| Formula | Space group | System | Method | Remark | Result |
|---|---|---|---|---|---|
| CrMnNb₂ | #225 | +1% uniaxial strain along [001] | r²SCAN | - | density of states within about 0.2 eV of the Fermi level 0.825 states/eV per atom; mean Fermi velocity 3.964 10⁵ m/s; energy relative to the unstrained cell 1.520 meV/atom; uniaxial stress, positive in tension 3.375 GPa |
| SSnTe | #186 | -1% uniaxial strain along [1-100] | r2SCAN+rVV10 | - | density of states within about 0.2 eV of the Fermi level 0.209 states/eV per atom |
| As₂Cd₂Sr | #166 | - | optB88-vdW | - | density of states within about 0.2 eV of the Fermi level 0.072 states/eV per atom |
| AlPt₂Sr | #166 | - | optB88-vdW | - | density of states within about 0.2 eV of the Fermi level 0.359 states/eV per atom; mean Fermi velocity 6.037 10⁵ m/s |
| Cu₂Pt₂Ti | #139 | - | WC | - | density of states within about 0.2 eV of the Fermi level 0.660 states/eV per atom |
| AgIn₅La | #123 | - | vdW-DF3-opt1 | - | density of states within about 0.2 eV of the Fermi level 0.471 states/eV per atom |
| MgPt₂SrTa | #119 | - | r²SCAN | - | density of states within about 0.2 eV of the Fermi level 0.968 states/eV per atom; Drude plasma energy (mean over directions) 2.619 eV; Drude plasma energy (in the basal plane) 2.726 eV; Drude plasma energy (along c) 2.389 eV; resistivity times mean free path, ρλ (mean over directions) 15.40 10⁻¹⁶ Ω m²; resistivity times mean free path, ρλ (in the basal plane) 15.17 10⁻¹⁶ Ω m² |
| InNi₆W | #123 | - | SCAN | - | density of states within about 0.2 eV of the Fermi level 0.811 states/eV per atom |
| V4AgAlC2 | P-6m2 | - | optB86b-vdW | - | density of states within about 0.2 eV of the Fermi level 0.567 states/eV per atom |
| Au2InSn | Pm | - | LDA | - | density of states within about 0.2 eV of the Fermi level 0.339 states/eV per atom; mean Fermi velocity 10.10 10⁵ m/s |
| Ni₅Sn | #155 | - | HSE06 | - | density of states within about 0.2 eV of the Fermi level 0.676 states/eV per atom |
| GeRu₂SiY | #107 | +1% biaxial strain in the (001) plane | WC | doubtful: the average over energy may be far from the value at the Fermi level itself, and can even change the other way | density of states within about 0.2 eV of the Fermi level 0.486 states/eV per atom |